DFT results

crystal  space group  system  theory  remark  result
KAsF4  C2  biaxial ε∥ = -0.75%, (001) plane  r2SCAN+D3(BJ)-ATM  -  energy relative to the unstrained structure 0.196 meV/atom; mean biaxial stress (tension positive) -0.265 GPa
KAgSnF6  P312  -  LDA  -  ⟨ε∞⟩ 2.117; n_avg (long-wavelength limit, mean over directions) 1.455
MgLuZn  P-62m  -  PET-OMat-S (machine-learned potential)  -  compression modulus 54 GPa
GaBP2  P3m1  +1% uniaxial strain along [1-100]  MS-PBEl  doubtful: the cell may not be fully relaxed  energy relative to the unstrained structure 0.679 meV/atom; tension-positive uniaxial stress 1.636 GPa
Na2PtF6  Fm-3m  -  PBEsol  -  ΔEf -2.0 eV per atom
Mg2Zn3SSe4  R3m  +1.6% biaxial strain in the (10-10) plane  r2SCAN  -  lowest zone-center optical phonon frequency (negative if imaginary) 37.17 cm⁻¹
Co7Al2  P-3m1  -  HSE03  -  magnetic moment 1.4 μB/atom
Pb5SnS5Se  P3m1  +1.2% biaxial strain in the (0001) plane  LDA  -  calculated E_gap 0.0 eV